Computed values

| Formula | Case | Theory | Remark | Transition-state energy (relative to the separated reactants) [eV] | Activation barrier (from the adsorbed state) [eV] | Shift of the transition-state energy by the inhibitor (inhibited less uninhibited surface, each at its best site) [eV] |
|---|---|---|---|---|---|---|
| a-SiO2 with an OH site density of 4.1 sites/nm² | reaction O-H* + Mo(PhEt)2 → O-Mo(PhEt)(PhEt·H)* (Mo(PhEt)2 = bis(ethylbenzene)molybdenum) at a full inhibitor layer of trimethoxy(propyl)silane (bound by Si(nPr)(OMe)3 + H* → SiC5H13O2* + CH4O; 2.8 per nm²), less one molecule per cell,, 1.45 nm² supercell | rev-vdW-DF2//r2SCAN+rVV10 | not checked against measurements; an unconfirmed saddle; one patch of a glass that a learned potential made; the slab has a lower form | 0.90 | 1.72 | 0.95 |